Simulation summary

When the reaction O-H* + Ru(EtCp)2 → O-Ru(EtCp)* + EtCpH (Ru(EtCp)2 = bis(ethylcyclopentadienyl)ruthenium) at a full inhibitor layer of (dimethylamino)trimethylsilane (bound by SiMe3(NMe2) + H* → SiC3H9* + C2H7N; 2.5 per nm²) on amorphous HfO₂ surface with an OH density of 6.7 nm⁻² (cell footprint 1.19 nm²) is calculated with r2SCAN+rVV10 (remark: not checked against measurements; one patch of a glass that a learned potential made), the reaction energy between isolated reactants and isolated products is 1.55 eV.
We ran TASK on r2SCAN geometries on monoclinic β-Ga₂O₃ (C2/m) with 8.33% of the Ga atoms replaced by Si (3.2×10²¹ cm⁻³) (neutral dopants periodically arranged on sites with 4-fold oxygen coordination, undoped lattice constants from r2SCAN, SOC omitted) (remark: the same calculation in HSE06 missed its lab check) and found that its optical effective mass along a of the undoped host in the rigid-band approximation at the same electron concentration is 0.648 m_0, its optical effective mass along b of the undoped host in the rigid-band approximation at the same electron concentration is 0.576 m_0 and its optical mass for E ⊥ ab in the rigid-band model of the undoped crystal at matched electron density is 0.571 m_0.
We ran r2SCAN on HSE06 geometries on a vacancy of N next to interstitial H in beta-Si3N4 in P63/m (charge +1, spin 1/2, on the N site with 3 Si at a mean 1.73 Å, about Cs symmetry, nucleus: Si with 3 N at 1.69 to 1.71 Å, 3.1 Å from the atom with the most spin) (remark: this charge is never the stable one) and found that its spin density integrated over the atom's Voronoi cell is 0.160 electrons.
When Ni3Sn-type MoRh₃ (relaxed using the r2SCAN functional) is calculated with DFT (PBEsol), the average Fermi velocity is 4.24 ×10⁵ m/s.
When an F atom (bonded to 3 Mo of the surface) of reacted CF2 (split into CF (on Mo) and F (on Mo)) on bare Mo(110) (coverage 0.89 per nm²) is calculated with RPBE ΔSCF on r2SCAN+rVV10 geometries (remark: not checked against measurements; other products may be lower), the F 1s CLS vs. C-bonded F in gas-phase CF₂ (WF of the adsorbate-free surface added) is -6.31 eV.
When gaseous MoCp2(NH2) (name: amidobis(cyclopentadienyl)molybdenum) is calculated with binary-encounter-Bethe (BEB) theory on Hartree-Fock orbitals with an ωB97M-V threshold (remark: not checked against measurements; Hartree-Fock's electronic state may differ from DFT's), the maximum total electron-impact ionization cross section is 30.4 Å² and the position of the maximum in the electron ionisation cross-section is 72 eV.
We ran DFT (PBEsol) on a lone molybdenum adatom on monolayer MoSe₂ (unreacted adsorbed state) (remark: the same calculation in r2SCAN+rVV10 missed its lab check) and found that its adsorption energy relative to the isolated gas-phase atom (positive = exothermic) is 1.27 eV.
When a Zn monovacancy in InGaZnO₄ in P2/m, No. 10 (Ga and Zn ordered in rows, charge -1, spin 1/2, about Cs symmetry, nucleus: Ga with 5 O at 1.85 to 2.18 Å, 4.46 Å from the atom with the most spin, mean of 2 alike) is calculated with PBEsol on HSE06 geometries (remark: this charge is never the stable one; the isotropic part lacks core polarization), the isotropic hf interaction constant a of ⁶⁹Ga is -7.30 MHz and the ⁶⁹Ga anisotropic hyperfine parameter b (A∥ = a + 2b) is 0.30 MHz.
When NH₂O⁻ attack on a Si(OH)₂F-OSiH₃ cluster representing SiO₂ with Si–O bond rupture in aqueous medium (with 3 extra explicit water molecules and 1 M etchant, via an associative route) is calculated with B3LYP-D4/C-PCM (remark: this method missed its lab check), the free-energy increase ΔG at 25 °C between the two states identified by ωB97M-V as setting the barrier is 76.4 kJ mol⁻¹.
We ran HSE06 on r2SCAN+rVV10 geometries on zinc blende AlN with In on 41.7% of the cation sites (stress-free, one quasi-random Al28In20N48 cell) (remark: this method missed its lab check) and found that its computed bandgap energy (counting any defect levels) is 2.65 eV.
We ran r2SCAN meta-GGA on Rh on Ta's site in amorphous Cu50Ta50 (mean over sites) (remark: not checked against measurements; a learned potential made the glass; only 2 sites gave a value; sites were chosen for an easy hop of the host's atom) and found that its energy gained on bringing a Ta vacancy from far away to a neighbouring site is -0.33 eV and its vacancy-mediated migration barrier into an adjacent Ta vacancy is 0.92 eV.
When the gas-phase reaction Zr(OtBu)4 + NH3 → Zr(NH2)(OtBu)3 + tBuOH is calculated with PBE0-D3(BJ) (remark: not checked against measurements; the saddle lies below the separated products; the barrier from the reactants' complex may be much higher), the single-step enthalpy barrier at 298 K from separated reactants is 30.5 kJ mol⁻¹ and the activation entropy at 298 K and 1 bar for a single step, relative to separated reactants is -204 J/(mol K).
When gaseous VOCl3⁻ (doublet, anion of: trichlorooxovanadium) is calculated with ωB97X-D3(BJ), the r(V-O) is 1.559 angstrom, the center-to-ligand V-Cl separation is 2.261 angstrom, the min ∠Cl-V-Cl is 104 degrees, the largest Cl–V–Cl bond angle is 113 degrees, the minimum Cl-V-O angle is 106 degrees and the θ_max(Cl–V–O) is 114 degrees.
We ran ωB97M-V/SMD//B3LYP-D4 on the breaking of the Si-O bond in a cluster model of SiO₂, SiF₃-OSi(OH)₃, on reaction with H₃PO₄ in the aqueous phase (with 3 extra explicit water molecules and 1 M etchant, via an associative route) (remark: this method missed its lab check; in ωB97M-V/SMD it lies below a neighboring minimum, so is no barrier from that side) and found that its G(TS3, H transfer) − G(isolated reactants) at 25 °C is 17.4 kJ mol⁻¹.
We ran r2SCAN meta-GGA on O_i in a-In-Ga-O (In:Ga = 2:1) (at a site where it rests at charge 0 as a peroxide ion, with O bonded to Ga at 2.14 Å, In at 2.24 Å, In at 2.44 Å, and O bonded to Ga at 2.05 Å, In at 2.23 Å, In at 2.40 Å, In at 2.63 Å, Fermi level at the conduction band minimum, against ½O2) (remark: a learned potential made the glass; not checked against measurements, and a related check on crystals missed; a single hole may be bound too weakly; one site in one model) and found that its formation energy in charge state -1 is 0.15 eV.
When the splitting of surface-bound C₂H₂ into 2 surface-bound CH fragments on silicon-terminated NbSi₂(10-12) is calculated with r2SCAN+rVV10//rev-vdW-DF2 (remark: the same calculation in rev-vdW-DF2 missed its lab check), the Ea from the adsorbed reactant is 0.94 eV and the ETS − E(gas-phase reactant) is -2.01 eV.
We ran RPBE on rescaled PBEsol geometries on a free-standing 0.44 nm diameter [100] nanowire of Pt in Fm-3m, No. 225 (4 atoms per period) (remark: this method missed its lab check on elements' work functions) and found that its work function is 4.80 eV.
When the gas-phase abstraction WOCl4 + H → WOCl3 + HCl is calculated with transition-state theory with Eckart tunneling on ωB97M-V//ωB97X-D3(BJ) (remark: not checked against measurements; strong spin-orbit coupling is left out), the log10 of the fraction of collisions leading to reaction at 100 °C (high-pressure limit) is -3.3, the log10 of the fraction of collisions leading to reaction at 200 °C (high-pressure limit) is -2.9, the log10 of the fraction of collisions leading to reaction at 300 °C (high-pressure limit) is -2.7 and the log10 of the fraction of collisions leading to reaction at 400 °C (high-pressure limit) is -2.5.
We ran r2SCAN ΔSCF on an O atom (bonded to 3 Hf at 2.00 to 2.12 Å; 3.4 Å into the monoclinic HfO2(001) from the electrode's outer plane) in a stack of m-HfO₂(001) between two TaN(001) contacts (remark: atoms' shifts narrowly missed their lab check; one small model of the interface; the stack has a lower, rebuilt form; the shift's zero is unsure by a few tenths of an eV) and found that its O 1s CLS vs. mean BE in m-HfO₂(001) at 3–5.5 Å from the metal is -0.38 eV.
When an In atom (bonded to 5 O; 3.99 Å from the defect) (the lower in coupling of 2 such) at an O vacancy (charge 0; the missing O was bonded to 4 In; nearest metals In at 2.0 Å, In at 2.0 Å, In at 2.4 Å, In at 2.7 Å and In at 4.0 Å) in amorphous In2O3 is calculated with LAK on r2SCAN geometries (remark: such values missed their lab check, which had only other elements; a learned potential made the glass; it may ionize in a larger cell), the ¹¹⁵In quadrupolar coupling constant C_Q is -178 MHz.
We ran DFT (PBEsol) on a perovskite BaTiO₃ supercell of 8 formula units with 2 Ti replaced by Ga and 1 O removed (lowest-energy configuration found, zero stress, space group P4mm, pseudocubic axes with a ≤ b ≤ c) (remark: the same calculation in r2SCAN+rVV10 missed its lab check; the cell is polar, so this may be a frozen ferroelectric's response) and found that its ω_soft (E ∥ a) is 57 1/cm, its b-axis soft-mode frequency is 57 1/cm, its frequency of the c-polarised soft phonon is 141 1/cm, its fractional soft-mode contribution to ε_ion along a is 0.94, its fraction of the b-axis ionic permittivity due to the soft mode is 0.94 and its fractional soft-mode contribution to ε_ion along c is 0.10.
When dimethylaluminum chloride, Me2AlCl, on Ge(111) with a single Cl atop each top-layer Ge (molecular adsorption, coverage 0.80 nm⁻²) is calculated with r2SCAN+rVV10, the surface deformation energy is 0.00 eV, the distortion energy of the adsorbate, E_dist,ads is 0.01 eV, the interaction energy (E_int) of the distorted fragments, adsorbate and surface is -0.39 eV and the adsorption energy contribution from nonlocal vdW correlation is -0.23 eV.
When the gas-phase conversion of ZnCl₂ to Zn(HCOO)Cl via protonolysis by HCOOH with release of HCl is calculated with transition-state theory with Eckart tunneling on PW6B95-D3(BJ)//ωB97X-D3(BJ) (remark: the same calculation in ωB97M-V missed its lab check on rates), the log10 of the bimolecular rate constant in cm³/(molecule·s) at 100 °C (high-pressure limit) is -15.2, the log10 of the bimolecular rate constant in cm³/(molecule·s) at 200 °C (high-pressure limit) is -14.7, the log10 of the bimolecular rate constant in cm³/(molecule·s) at 300 °C (high-pressure limit) is -14.4 and the log10 of the bimolecular rate constant in cm³/(molecule·s) at 400 °C (high-pressure limit) is -14.1.
We ran r2SCAN+rVV10 on H-covered RuAl(110) at a coverage of 23.9 H atoms/nm², starting from the clean surface (simulation cell with a 1.00 nm² cross-section parallel to the surface) (remark: r2SCAN+rVV10's magnetism here may be an artefact) and found that its number of severed backbonds in the slab cell is 0.0.
We ran CCSD(T)//ωB97X-D3(BJ) on the gas-phase dissociative ionization e⁻ + Rh(SiH3) → Rh⁺ + SiH3 + 2 e⁻ (remark: not checked against measurements; an atom's spin-orbit lowering may be too small) and found that its 0 K thermochemical limit for the reaction is 10.28 eV.
We ran transition-state theory on r2SCAN+rVV10 on one Ne atom in SiO₂ in a low-density amorphous state (passing through a ring of 9 Si and 9 O at one periodic cell's bottleneck, centred 2.68 Å from the nearest atom of the undisturbed structure, closest contact 2.74 Å between Ne of the gas and O of the glass) (remark: not checked against measurements; the glass is a bond-switching model; may be far too high, as there is hardly a barrier; uncertain by an order of magnitude or more; a real film may be far more permeable) and found that its cell-specific log10 permeability (mol/(m s Pa), dilute gas, T = 25 °C) is -12.3, its cell-specific log10 permeability (mol/(m s Pa), dilute gas, T = 200 °C) is -12.5, its cell-specific log10 permeability (mol/(m s Pa), dilute gas, T = 400 °C) is -12.6 and its cell-specific log10 permeability (mol/(m s Pa), dilute gas, T = 900 °C) is -12.7.
When a Cl atom (in Cl2HHfO; bonded to Hf; accepting an H bond from O; one of 2 alike) of the adsorbed product of the step O-HfCl3* + H2O → O-HfCl2(OH)* + HCl (earlier: HfCl4 binds at O-H and loses Cl as HCl) on OH-terminated amorphous Ta₂O₅ (4.7 OH nm⁻²) (0.79 nm⁻² coverage) is calculated with r2SCAN ΔSCF on r2SCAN+rVV10 geometries (remark: its lab check passed, but had no case like this; one small patch, and a learned potential made the glass; the surface is metastable, as it has a lower form; the product may have lower forms), the binding energy Eb of the chlorine 2p3/2 level with respect to the vacuum level of the surface without adsorbates (calibrated to one measured line) is 203.07 eV.
When a single Sb adatom on bare GaN(10-10) (unreacted with the surface) is calculated with DFT (PBEsol) (remark: the same calculation in r2SCAN+rVV10 missed its lab check), the adsorption energy relative to the isolated gas-phase atom (positive = exothermic) is 2.42 eV.
We ran DFT-LDA on a perovskite cell of 8 SrTiO₃ units with 1 of its titanium atoms replaced by zirconium (stress-free, space group R3, pseudocubic axes a ≤ b ≤ c) (remark: not checked against measurements; omits the quantum motion that keeps real SrTiO3 non-polar; includes local shifts around the defects) and found that its average Ti polar off-centering along a is 0.056 angstrom, its average polar displacement of Ti along b is 0.056 angstrom and its average polar shift of Ti in the c direction is 0.056 angstrom.
When an O vacancy near the interface of amorphous Al2O3 on bixbyite In2O3(001) (7.3 Å into the bixbyite In2O3 from interface 1, total charge 0, reaction: the O vacancy + H2 → 2 H on its cations) is calculated with r2SCAN+rVV10 + transition-state theory with a kT/h prefactor (remark: one path at one site in one model; an end point may not be fully relaxed; may include a change elsewhere in the stack; not checked against measurements), the log10(k_rev/s⁻¹) with zero-point energy correction at 125 °C is -3.0 and the log10(k_rev/s⁻¹) with zero-point energy correction at 400 °C is 3.7.
When an interstitial Na in organosilicate glass (SiCOH), CH3/Si = 1/3 (cell average, taking the minimum-energy configuration from each cell) is calculated with PBEsol on r2SCAN geometries (remark: not checked against measurements; the glass is a bond-switching model), the donor level (+1/0) above Ev is 4.99 eV.
When w-CdSe with a 180° domain wall on (11-20) (inversion domain boundary of armchair type, -3% equibiaxial strain ⊥ c) is calculated with r2SCAN+rVV10, the mean Cd bond length in the bulk-like region of a domain is 2.617 angstrom, the d_mean(Cd) at the domain wall is 2.616 angstrom and the mean bond length of Cd at the moving wall's transition state is 2.607 angstrom.